Relaxed structures from a DFT study of the reaction SiF4(g) → SiF3* + F* (dissociative adsorption) at two bonded surface atoms (bare Ge and bare Ge) on otherwise H-covered Ge(110)

They can include metastable forms and reference structures, such as a clean host or a free molecule. Learned potentials proposed many of the starting structures, and made any amorphous part.

A slab (F4Ge60H22Si), relaxed in r2SCAN+rVV10 with the first 24 atoms held:
87
Lattice="12.0007 0 0 0 11.3144 0 0 0 27.5" pbc="T T F"
H 0 0.889 6
H 4 0.889 6
H 8.001 0.889 6
H 2 3.354 6
H 6 3.354 6
H 10.001 3.354 6
H 0 6.546 6
H 4 6.546 6
H 8.001 6.546 6
H 2 9.011 6
H 6 9.011 6
H 10.001 9.011 6
Ge 0 0 7.257
Ge 4 0 7.257
Ge 8.001 0 7.257
Ge 2 4.243 7.257
Ge 6 4.243 7.257
Ge 10.001 4.243 7.257
Ge 0 5.657 7.257
Ge 4 5.657 7.257
Ge 8.001 5.657 7.257
Ge 2 9.9 7.257
Ge 6 9.9 7.257
Ge 10.001 9.9 7.257
Ge 4.007 1.414 9.236
Ge 7.991 1.411 9.241
Ge 11.997 1.414 9.236
Ge 2 2.816 9.228
Ge 5.999 2.834 9.237
Ge 9.995 2.825 9.237
Ge 0.002 7.079 9.227
Ge 4.002 7.073 9.244
Ge 8.002 7.074 9.238
Ge 2.005 8.486 9.236
Ge 6.002 8.485 9.239
Ge 10.001 8.49 9.238
Ge 0.012 0.008 11.233
Ge 4.012 0.001 11.228
Ge 7.989 0.003 11.243
Ge 5.999 4.243 11.231
Ge 9.997 4.248 11.223
Ge 2.007 4.255 11.207
Ge 7.996 5.662 11.23
Ge 11.999 5.662 11.213
Ge 2.012 9.905 11.224
Ge 5.992 9.874 11.249
Ge 9.999 9.917 11.224
Ge 4.004 5.667 11.252
Ge 0.002 1.429 13.23
Ge 4.038 1.418 13.218
Ge 7.995 1.43 13.232
Ge 2.031 2.819 13.223
Ge 10.008 2.836 13.216
Ge 6.011 2.868 13.246
Ge 7.995 7.058 13.237
Ge 11.987 7.12 13.169
Ge 2.008 8.491 13.215
Ge 9.969 8.501 13.208
Ge 3.946 6.995 13.315
Ge 5.97 8.444 13.253
Ge 2.232 4.626 14.845
Ge 0.053 5.672 15.136
Ge 5.942 4.324 15.204
Ge 10.05 4.274 15.178
Ge 8.016 5.62 15.205
Ge 1.997 9.919 15.188
Ge 5.994 9.908 15.204
Ge 9.992 9.917 15.185
Ge 3.999 11.301 15.19
Ge 7.993 11.3 15.193
Ge 11.995 11.294 15.185
Ge 4.097 5.951 15.657
H 3.989 0.896 16.435
H 11.979 0.868 16.441
H 6.053 3.372 16.418
H 10.105 3.382 16.436
H 8.053 6.542 16.441
H 0.101 6.591 16.37
H 1.996 9.027 16.443
H 10.003 9.017 16.435
H 7.994 0.871 16.455
H 6 9.039 16.476
F 1.488 2.984 17.384
F 11.939 4.63 18.557
Si 0.628 3.237 18.668
F 11.55 2.121 18.805
F 1.563 3.213 19.915

A slab (F4Ge60H22Si), relaxed in r2SCAN+rVV10 with the first 24 atoms held:
87
Lattice="12.0007 0 0 0 11.3144 0 0 0 27.5" pbc="T T F"
H 0 0.889 6
H 4 0.889 6
H 8.001 0.889 6
H 2 3.354 6
H 6 3.354 6
H 10.001 3.354 6
H 0 6.546 6
H 4 6.546 6
H 8.001 6.546 6
H 2 9.011 6
H 6 9.011 6
H 10.001 9.011 6
Ge 0 0 7.257
Ge 4 0 7.257
Ge 8.001 0 7.257
Ge 2 4.243 7.257
Ge 6 4.243 7.257
Ge 10.001 4.243 7.257
Ge 0 5.657 7.257
Ge 4 5.657 7.257
Ge 8.001 5.657 7.257
Ge 2 9.9 7.257
Ge 6 9.9 7.257
Ge 10.001 9.9 7.257
Ge 4.006 1.413 9.237
Ge 7.992 1.411 9.241
Ge 11.997 1.414 9.237
Ge 1.999 2.816 9.226
Ge 5.999 2.833 9.238
Ge 9.996 2.825 9.236
Ge 0.001 7.078 9.23
Ge 4.002 7.073 9.243
Ge 8.002 7.074 9.237
Ge 2.004 8.486 9.237
Ge 6.002 8.484 9.237
Ge 10.001 8.49 9.239
Ge 0.012 0.009 11.236
Ge 4.01 -0.001 11.229
Ge 7.99 0 11.242
Ge 5.999 4.244 11.232
Ge 9.997 4.247 11.22
Ge 2.008 4.254 11.202
Ge -0.001 5.661 11.219
Ge 4.003 5.667 11.249
Ge 7.997 5.663 11.23
Ge 2.009 9.903 11.226
Ge 5.992 9.874 11.246
Ge 10.001 9.915 11.227
Ge 0.002 1.431 13.233
Ge 4.037 1.415 13.22
Ge 7.993 1.427 13.23
Ge 2.032 2.819 13.216
Ge 10.004 2.834 13.211
Ge 6.009 2.866 13.246
Ge 7.995 7.06 13.235
Ge 11.989 7.112 13.185
Ge 5.97 8.444 13.246
Ge 2.007 8.492 13.219
Ge 9.972 8.5 13.214
Ge 3.947 6.997 13.31
Ge 2.235 4.627 14.835
Ge 5.935 4.327 15.2
Ge 10.032 4.261 15.177
Ge 0.045 5.647 15.151
Ge 8.01 5.62 15.2
Ge 1.998 9.921 15.193
Ge 5.995 9.902 15.198
Ge 9.995 9.921 15.19
Ge 4.003 11.298 15.192
Ge 7.991 11.299 15.193
Ge 11.998 11.302 15.195
Ge 4.094 5.961 15.651
H 4.01 0.887 16.44
H 6.041 3.379 16.419
H 10.065 3.363 16.426
H 8.05 6.54 16.437
H 0.093 6.554 16.397
H 1.997 9.026 16.446
H 10.005 9.021 16.44
H 7.985 0.87 16.454
H 11.982 0.882 16.451
H 6.001 9.03 16.468
F 1.985 2.809 17.215
Si 1.438 3.442 18.541
F 11.882 3.392 18.528
F 1.918 4.921 18.636
F 1.98 2.627 19.753
